Simulation summary

At the r2SCAN+rVV10 level, a regular Si-O bond near the interface of amorphous SiO2 on amorphous InGaZnO4 (model 2) (2.1 Å into the amorphous SiO2 from interface 1, total charge 0, reaction: Si-O + a free H atom → Si• + H-O) (remark: one path at one site in one model; an end point may not be fully relaxed; a higher saddle may be missing; more than one step, with one saddle converged; not checked against measurements) shows a forward barrier of 0.83 eV.

According to HISS, a Si dangling bond (backed by two Si and one Ge, a model of the Pb1 centre) near the interface of SiO2 on Si0.75Ge0.25(001) strained to Si (1.0 Å into the Si0.75Ge0.25 from interface 1, total charge 0, reaction: Si-H + H′2 → Si-H′ + HH′) (remark: one path at one site in one model; the same calculation in HSE06 missed its lab check) has a forward barrier of 2.81 eV, a reverse barrier of 2.93 eV and a reaction energy (final less initial state) of -0.11 eV.

At the HISS level, an O vacancy near the interface of nitrided SiO2 on Si(001) (0.2 Å into the amorphous SiO2 from interface 1, total charge 0, reaction: Si-Si + H2 → Si-H + H-Si) (remark: one path at one site in one model; an end point may not be fully relaxed; more than one step, with one saddle converged; the path dips below its start; not checked against measurements) shows a forward barrier of 1.67 eV.

At the r2SCAN+rVV10 level, regular In-O bond near the a-Al2O3/a-InGaZnO4 interface (2.0 Å into the amorphous InGaZnO4 from interface 1, total charge 0, reaction: In-O + H2O → In-OH + H-O) (remark: one path at one site in one model; the bonds that change differ from those named; not checked against measurements) shows a forward barrier of 0.26 eV, a reverse barrier of 0.41 eV and a reaction energy (final less initial state) of -0.16 eV.

At the DFT (r2SCAN) level, oxygen atom at a regular site near the amorphous HfO2/amorphous InGa3Zn2O8 interface (3.0 Å into the amorphous HfO2 from interface 2, total charge +1, reaction: O-H → H on another O, sought towards the channel's middle) (remark: one path at one site in one model; not checked against measurements) shows a forward barrier of 1.31 eV, a reverse barrier of 1.19 eV and a reaction energy (final less initial state) of 0.13 eV.

According to LC-ωPBE, a Si dangling bond back-bonded to three C atoms near the SiO2/4H-SiC(1-100) interface (0.2 Å into the 4H-SiC from interface 1, total charge 0, reaction: Si• + H2 → Si-H + H) (remark: one path at one site in one model; a doubtful saddle; no saddle lies above both ends; the same calculation in HSE06 missed its lab check) has a forward barrier of 0.89 eV.

According to hybrid DFT (HSE06), an N DB with two Si back bonds and one Ga back bond near the Si3N4/GaN interfaces on the polar faces (1.1 Å into the amorphous Si3N4 from interface 1, the Ga face, (0001), of GaN against Si3N4, total charge 0, reaction: N-H + H′2 → N-H′ + HH′) (remark: one path at one site in one model; not checked against measurements) has a forward barrier of 2.94 eV, a reverse barrier of 2.94 eV and a reaction energy (final less initial state) of 0.00 eV.

According to DFT (r2SCAN), a near-interface Si dangling bond backed by three N, Si3N4 on the polar faces of Al0.25Ga0.75N (5.1 Å into the amorphous Si3N4 from interface 2, the N face, (000-1), of Al0.25Ga0.75N against Si3N4, total charge +1, reaction: Si-H + H on an anion → bare Si + H2) (remark: one path at one site in one model; the H2 is bound to the site; the reactants have a lower arrangement; not checked against measurements) has a forward barrier of 1.81 eV and a reaction energy (final less initial state) of 1.22 eV.

According to HISS, an O vacancy near the interface of La-doped HfO2/SiO2 on Si(001) (1.8 Å into the amorphous HfO2 from interface 2, the first interface of SiO2 with HfO2, total charge +1, reaction: H in the O vacancy → the vacancy + H on a nearby anion) (remark: one path at one site in one model; not checked against measurements) has a forward barrier of 3.33 eV.

At the r2SCAN+rVV10 level, an O vacancy close to the interface of a HfO2/SiO2 gate stack on Si0.75Ge0.25(001) biaxially strained to match Si (0.7 Å into the amorphous SiO2 from interface 1, the upper (001) face of Si0.75Ge0.25 against SiO2, total charge 0, reaction: Si-Si + H2 → Si-H + H-Si) (remark: one path at one site in one model; the reactants have a lower arrangement; not checked against measurements) shows a forward barrier of 1.12 eV and a reaction energy (final less initial state) of -1.22 eV.

According to HISS, oxygen vacancy near the a-HfO2/a-In2O3 interface (2.0 Å into the amorphous HfO2 from interface 1, total charge +2, reaction: H in the O vacancy + H on a nearby anion → the vacancy + H2) (remark: one path at one site in one model; the H2 is bound to the site; not checked against measurements) has a forward barrier of 1.14 eV.

At the hybrid DFT (HSE06) level, an As dangling bond (backed by two Ga and one Al) near the interface of Al2O3 on As-terminated GaAs(001) (1.0 Å into the GaAs from interface 2, the lower As-terminated (001) face of GaAs against Al2O3, total charge 0, reaction: As• + H2 → As-H + H) (remark: one path at one site in one model; the released atom ends up bonded, not free; not checked against measurements) shows a forward barrier of 0.58 eV.

According to hybrid DFT (HSE06), Ge dangling bond with two Ge and one O back bonds near the Ge(001)/GeO2 interface (0.9 Å into the Ge from interface 1, total charge 0, reaction: Ge-H → bare Ge + H on a nearby anion) (remark: one path at one site in one model; not checked against measurements) has a forward barrier of 0.83 eV, a reverse barrier of 0.08 eV and a reaction energy (final less initial state) of 0.75 eV.

At the hybrid DFT (HSE06) level, a single O vacancy near where Al2O3 meets the In-terminated (001) face of InP (0.1 Å into the amorphous Al2O3 from interface 1, the upper cation-terminated (001) face of InP against Al2O3, total charge +1, reaction: H in the O vacancy → the vacancy + H on a nearby anion) (remark: one path at one site in one model; not checked against measurements) shows a forward barrier of 1.33 eV.

According to hybrid DFT (HSE06), a regular Al-O bond near the interface of Al2O3 on As-terminated In0.5Ga0.5As(001) (1.0 Å into the amorphous Al2O3 from interface 1, the upper As-terminated (001) face of In0.5Ga0.5As against Al2O3, total charge 0, reaction: Al-O + H2 → Al-H + H-O) (remark: one path at one site in one model; the bonds that change differ from those named; not checked against measurements) has a forward barrier of 2.08 eV, a reverse barrier of 0.23 eV and a reaction energy (final less initial state) of 1.85 eV.